{"compound": "oxygen-vacancy–nitrogen complex near the interface of an amorphous ZrO2 film on amorphous Al2O3", "system": "a-Al2O3 side of interface 1, d = 0.1 Å", "method": "TASK", "remark": "one site in one model; a metastable level in HSE06; the defect moves or rebonds away from this site; includes a wider rearrangement of the stack; an unsure charge correction; its depth differs with its charge; the same calculation in HSE06 missed its lab check", "thermodynamic transition level ε(+5/+4) relative to the valence band maximum of amorphous ZrO2 [eV]": 1.25, "thermodynamic transition level ε(+4/+3) relative to the valence band maximum of amorphous ZrO2 [eV]": 1.42}
{"compound": "an O vacancy near the interface of amorphous ZrO2 on amorphous SiO2", "system": "1.3 Å into the amorphous ZrO2 from interface 2, at a site bonded to 3 Zr", "method": "r2SCAN", "remark": "one site in one model; a metastable level in HSE06; the defect moves or rebonds away from this site; a nearby site is lower; a lower state of another sort isn't counted; a lower structure may be missing; the same calculation in HSE06 missed its lab check", "thermodynamic transition level ε(+2/+1) relative to the valence band maximum of amorphous ZrO2 [eV]": 2.92}